According to DFT (r2SCAN), a neutral Sb-on-Ti antisite in Zr3Ti3NiSb2 (P31m) (27-atom cell, from the pure elements) has a formation enthalpy of 0.3 eV. At the OFR2 level, a neutral Sb interstitial in Sb4Se3 (R-3m) (28-atom cell, Sb-rich) (remark: doubtful: it includes the strain energy of another functional's geometry) shows a formation enthalpy of 2.0 eV.